Compound  Space group  Case  Method  Remark  Result
MgPt6Ga  P4/mmm  -  AM05  doubtful: it includes the strain energy of another functional's geometry  formation energy per atom -0.51 eV per atom
CsHBr2  I4/mcm  +1.5% shear strain between [110] and [001]  DD-r²SCANH  -  computed bandgap 7.34 eV
Cl1 Cs1 F6  No. 166  -  DFT-LDA  -  volume 15.8 Å³ per atom
S2 Sb2 Se1  No. 166  -  r²SCAN+D4  -  electron effective mass m* 0.20 m0